DFT results

Calculations on ZnFe(PO4)2 [P21/m] with r2SCAN+U yield a formation energy from the elements of -2.04 eV/atom. With DFT-r2SCAN, we obtain for Li2Rh [P6/mmm] a formation energy from the elements of -0.13 eV/atom. Calculations on monoclinic TiTa5Nb4 [No. 12] with DFT-r2SCAN yield a formation energy from the elements of 0.02 eV/atom. Calculations on cubic SrAu4Te [No. 216] with DFT-r2SCAN yield a formation energy from the elements of -0.51 eV/atom. With DFT-r2SCAN, we obtain for rhombohedral Na4Ce3BiS8 [No. 166] a formation energy from the elements of -1.79 eV/atom. With DFT-r2SCAN, we obtain for tetragonal ZrNbZn6 [No. 123] a formation energy from the elements of -0.24 eV/atom. Calculations on hexagonal Y2CuSi3 [No. 191] with DFT-r2SCAN yield a formation energy from the elements of -0.79 eV/atom. With DFT-r2SCAN, we obtain for monoclinic Hf3Ni2Pt2As4 [No. 6] a formation energy from the elements of -0.82 eV/atom.